| formula | symmetry | theory | remark | energy of formation [eV/atom] |
|---|---|---|---|---|
| Mo$_{2}$VSe$_{2}$Te$_{4}$ | P3m1, #156 | rev-vdW-DF2 | - | -0.38 |
| Fe4SiGe3 | Im-3m | RPA@PBEsol | doubtful: it includes the strain energy of another functional's geometry | -0.01 |